Calculated properties

r²SCAN+U run on HfV2O6 (P42/mnm) finished: atomic volume = 11 Å³ per atom